DFT results

## TaRu3 [Pm-3m], +1.5% uniaxial strain along [110]
DFT-PBEsol results
calculated energy gap: 0.00 eV